Calculated properties

Compound  Space group  Theory  Remark  Result
zirconium molybdate  P-3m1  G0W0@r2SCAN (with r2SCAN's spin-orbit coupling added)  -  computed minimum direct band gap (G0W0+SOC) 5.31 eV; computed ΔE_g (direct minus fundamental, SOC-corrected G0W0) 0.07 eV
Pr2Zr3O8Cl2  Pbcn  HSE06  4f levels left out  computed minimum direct band gap 5.89 eV; computed E_gap with SO coupling 5.84 eV